Crystal & Space group & Method & Modulus of rigidity (G) [GPa] & Young's modulus [GPa] \\
\hline
V$_{2}$W$_{5}$Mo$_{5}$ & C2/m & DFT (r2SCAN) & 128 & 334 \\
GdSiBr & P-3m1 & r2SCAN+rVV10 & 16 & 41 \\
Sr3Hg3Sn2 & Cmcm & DFT (r2SCAN) & 24 & 60 \\
AlTa$_{11}$N$_{12}$ & R32 & DFT (LDA) & 240 & 589 \\
Cu2SnTeSe2 & Imm2 & DFT (r2SCAN) & 25 & 65 \\
Li$_{4}$Mo$_{3}$O$_{8}$ & C2 & r2SCAN+U+rVV10 & 30 & 79 \\
Ba$_{7}$ZrTa$_{16}$O$_{48}$ & P1 & DFT-PBEsol & 31 & 82 \\
MgZrGa$_{2}$ & P4/mmm & DFT (r2SCAN) & 65 & 158 \\
Sc$_{2}$CdN & P6$_{3}$/mmc & DFT (r2SCAN) & 45 & 117 \\
TiFe$_{14}$Ga & Cmmm & DFT (r2SCAN) & 74 & 193 \\
Ag2ZnIn2S5 & I-42d & DFT (r2SCAN) & 18 & 49 \\
FeB$_{2}$O$_{4}$ & P-1 & r2SCAN+U & 88 & 226 \\
YSe$_{3}$ & Cmcm & r2SCAN+D4 & 30 & 75 \\
SrTmF$_{5}$ & C2/c & DFT (r2SCAN) & 39 & 102 \\
RbCu$_{2}$(SO$_{4}$)$_{2}$(OH)·H$_{2}$O & Cm & DFT (r2SCAN) & 25 & 63 \\
L21 ScNi$_{2}$Ga & - & DFT (r2SCAN) & 56 & 150 \\
TmRhAl & Pnma & DFT (r2SCAN) & 39 & 105 \\
zinc tungstate & P2/c & DFT-PBEsol & 54 & 146 \\
LaThPd$_{6}$ & P4/mmm & DFT (r2SCAN) & 55 & 145 \\
CaMg$_{12}$ & I4/mmm & r2SCAN+rVV10 & 25 & 61 \\
TlBa$_3$N & C2/m & DFT (r2SCAN) & 6 & 17 \\
In4PbBi3 & I4/mcm & r2SCAN+rVV10 & 12 & 33 \\
HfZr3N4 & Pm-3m & DFT (r2SCAN) & 161 & 403 \\
Lu$_{4}$InN$_{3}$ & P6$_{3}$/mmc & DFT (r2SCAN) & 97 & 233 \\